GGA-PBEsol predicts that Zn8CS7 (P3m1) (pair arrangement: intermediate) (remark: doubtful) has an E(pair) − E(isolated defects) of -0.029 eV.

DFT-LDA predicts that In7CdP4As3Sb (P1) (pair arrangement: intermediate) (remark: doubtful: it includes the strain energy of another functional's geometry) has an E(pair) − E(isolated defects) of 0.054 eV.

GGA-PBEsol predicts that Au2Pd25Nb9 (Cm) (two dopants in close proximity) (remark: doubtful: the reference from which the result counts may be unsound) has an E(pair) − E(isolated defects) of 0.085 eV.

r2SCAN meta-GGA gives BGe5N8 (P1) (large pair separation) (remark: doubtful: the reference from which the result counts may be unsound) an E(pair) − E(isolated defects) of -0.270 eV.